First-principles data

C₁₉H₁₅OP (P1̄, no. 2) by HSE06 -> calculated smallest valence-to-conduction band separation at the same k-point 3.19 eV, calculated electronic band gap E_g with SOC included 3.19 eV
Sr₂Cu₃AgP₄ (P4̄m2, no. 115) by r2SCAN -> imaginary part of the interband dielectric function at 3 eV 8.6, imaginary part of the interband dielectric function at 5 eV 8.4
Ca₂ZnBiN (P4/mmm, no. 123) by r2SCAN -> imaginary part of the interband dielectric function at 3 eV 12, imaginary part of the interband dielectric function at 5 eV 8.0
ZrTaMn₂ (P4/mmm, no. 123) by r2SCAN -> Zr-projected spin moment magnitude from a calculation with spin-orbit coupling 0.16 μ_B, Ta-projected spin moment magnitude from a calculation with spin-orbit coupling 0.20 μ_B, Mn-projected spin moment magnitude from a calculation with spin-orbit coupling 0.57 μ_B, total spin moment (SOC included) 0.56 μB per formula unit
GaBi₂ (P6/mmm, no. 191) by r²SCAN+rVV10 -> electric field gradient (EFG) V_zz at gallium nuclei -1.54 ×10²¹ V/m², EFG asymmetry (Ga) 0.00, absolute value of eQV_zz/h at the gallium nucleus 6.37 MHz, highest ν_NQR(Ga) 3.19 MHz, electric field gradient (EFG) V_zz at bismuth nuclei -8.49 ×10²¹ V/m², EFG asymmetry (Bi) 0.00
TaFe₄Ni (F4̄3m, no. 216) by r2SCAN -> magnetization M 1.5 μB/atom
K₃VO₂S₂ (P2₁/c, no. 14) by r2SCAN -> compression modulus 22 GPa
Mo2MnGaN (P4/mmm) by r²SCAN with spin–orbit coupling -> magnetocrystalline anisotropy energy per unit volume -1.50 MJ/m³, MAE -0.61 meV per magnetic atom, spin-only magnetisation 0.39 T
YFe₂GeSi (I4mm, no. 107) by r2SCAN -> magnetization M 1.0 μB/atom
Fe4(PO4)3 (C2/c) by r²SCAN+U -> magnetization M 0.0 μB/atom
Ba5LaPt4 (C2/m) by r2SCAN -> ε_1 at 633 nm -0.63, imaginary part of the dielectric constant at a wavelength of 633 nm 8.1
La₇BBr₁₂ (R3̄, no. 148) by r²SCAN+rVV10 shifted to the HSE06 gap -> long-wavelength index of refraction 3.72, high-frequency dielectric constant ε_∞ 13.8, optical constant n at 589 nm 1.96, optical birefringence (λ → ∞) 1.638, birefringence at 589 nm 0.107, lowest photon energy with direct absorption coefficient α_dir ≥ 1 μm⁻¹ 0.44 eV
La₄RuRh₂ (C2/m, no. 12) by r2SCAN -> ε_1 at 633 nm 5.4, imaginary part of the dielectric constant at a wavelength of 633 nm 22
Gd₃Ni₂Rh₂Si₄ (Immm, no. 71) by r2SCAN -> avg. Bader charge (Gd) 1.61 e, avg. Bader charge (Ni) -0.92 e, avg. Bader charge (Rh) -1.03 e, avg. Bader charge (Si) -0.23 e
ScTiNi2H6 (Amm2) by r2SCAN -> plasma energy ħω_p 3.81 eV, rms electron group velocity at E_F 3.64 ×10⁵ m/s, ρ_0λ product 13.5 ×10⁻¹⁶ Ω m², minimum plasma frequency 2.67 eV, maximum plasma energy ħω_p 4.95 eV, product of bulk resistivity and mean free path (ρ_0λ) along the optimal axis 9.18 ×10⁻¹⁶ Ω m²
La2IrGa (P21/m) by r2SCAN -> avg. Bader charge (La) 1.29 e, avg. Bader charge (Ir) -1.81 e, avg. Bader charge (Ga) -0.76 e
Ni2TiSn (Fm-3m) by r2SCAN -> avg. Bader charge (Ni) -0.68 e, avg. Bader charge (Ti) 1.37 e, avg. Bader charge (Sn) -0.02 e
Na₄PaU₃N₈ (R3̄m, no. 166) by HSE06 -> calculated bandgap 2.6 eV
TbYH2I4 (P-6m2) by r²SCAN+rVV10 shifted to the HSE06 gap -> ordinary refractive index at 589 nm 2.42, index of refraction for c-polarized light (589 nm) 2.39
C₅H₄O₂N₂ (P2₁/m, no. 11) by r²SCAN+rVV10 -> Bader volume averaged over C sites 8.2 Å³, Bader volume averaged over H sites 4.5 Å³, Bader volume averaged over O sites 17.1 Å³, Bader volume averaged over N sites 14.4 Å³
Pd₂CuGe₄ (R3̄m, no. 166) by r2SCAN -> average volume per atom 17 Å^3/atom
NaTlTe₂ (P6̄m2, no. 187) by r²SCAN+rVV10 -> electron occupation of the 6s subshell per thallium atom 1.9, centre of gravity of the occupied Tl 6s states with respect to the Fermi energy -5.19 eV, electron occupation of the 6p subshell per thallium atom 1.2, electron occupation of the 5s subshell per tellurium atom 1.8, centre of gravity of the occupied Te 5s states with respect to the Fermi energy -11.00 eV, electron occupation of the 5p subshell per tellurium atom 4.4
C₉H₇NaO₇ (P1̄, no. 2) by r²SCAN+rVV10 shifted to the HSE06 gap -> lowest photon energy with direct absorption coefficient α_dir ≥ 1 μm⁻¹ 4.43 eV, calculated excess of the optical onset over the energy gap 0.14 eV, lowest photon energy with direct absorption coefficient α_dir ≥ 10 μm⁻¹ 4.53 eV, optical absorption coefficient for vertical transitions at a wavelength of 589 nm 0.00 per μm, theoretical maximum power conversion efficiency of a 0.5 μm thick solar cell from direct absorption 0.0 %
Pt₆AlSn (P4/mmm, no. 123), Mössbauer signal from 119Sn nuclei by r2SCAN -> isomer shift at Sn nuclei (CaSnO₃ or SnO₂ standard) 1.51 mm/s, tin quadrupole splitting Δ -0.23 mm/s, electric field gradient (EFG) V_zz at tin nuclei 2.83 ×10²¹ V/m², EFG asymmetry (Sn) 0.00
Mg₉ZnGa₂ (P4/mmm, no. 123) by r2SCAN -> calculated bandgap 0.0 eV
Cs4ZnGe2O7 (P-1) by r²SCAN shifted to the HSE06 gap -> lowest photon energy with direct absorption coefficient α_dir ≥ 1 μm⁻¹ 4.92 eV, calculated excess of the optical onset over the energy gap 0.91 eV, lowest photon energy with direct absorption coefficient α_dir ≥ 10 μm⁻¹ 5.91 eV, optical absorption coefficient for vertical transitions at a wavelength of 589 nm 0.00 per μm, theoretical maximum power conversion efficiency of a 0.5 μm thick solar cell from direct absorption 0.0 %
Zr₂Ta (Cm, no. 8) by r2SCAN -> unscreened free-carrier plasma energy ħω_p 3.52 eV, lowest of the three principal unscreened plasma energies 2.81 eV, position of the lowest plasmon resonance 17.81 eV, −ε′/ε″ (633 nm) 0.38, total solar absorptance of an opaque surface 35 %, luminous transmittance T_lum for a 10 nm thin film 28 %
K₂PdTe₃O₁₂ (R3̄m, no. 166) by r2SCAN -> energy above hull (E_hull) 0.0 meV per atom, cohesive energy 3.77 eV per atom, calculated density 4.94 g cm⁻³, formation energy with SOC -1.169 eV per atom
K₄La₃InO₈ (R3̄m, no. 166) by r²SCAN shifted to the HSE06 gap -> lowest photon energy with direct absorption coefficient α_dir ≥ 1 μm⁻¹ 3.92 eV, calculated excess of the optical onset over the energy gap 0.20 eV, lowest photon energy with direct absorption coefficient α_dir ≥ 10 μm⁻¹ 5.35 eV, optical absorption coefficient for vertical transitions at a wavelength of 589 nm 0.00 per μm, theoretical maximum power conversion efficiency of a 0.5 μm thick solar cell from direct absorption 0.2 %
AgInSeS (Cc, no. 9) by r²SCAN+rVV10 -> electron occupation of the 4d subshell per silver atom 9.8, centroid of the occupied Ag 4d PDOS (E_VBM = 0) -3.12 eV, electron occupation of the 5s subshell per indium atom 1.0, centroid of the occupied In 5s PDOS (E_VBM = 0) -6.55 eV, electron occupation of the 5p subshell per indium atom 1.5, electron occupation of the 4p subshell per selenium atom 4.7
Mg₂In₃Sn (Fmmm, no. 69) by r2SCAN -> wavelength of the dip in reflectivity 420 nm, minimum reflectance of the dip 73 %
ZnHfF₆ (Fm3̄m, no. 225) by r2SCAN -> bulk modulus divided by modulus of rigidity 2.69, longitudinal acoustic velocity 5.47 km s⁻¹, shear sound velocity 2.73 km s⁻¹, average sound velocity 3.06 km s⁻¹, Debye temperature 361 K, minimum lattice thermal conductivity 0.95 W/m-K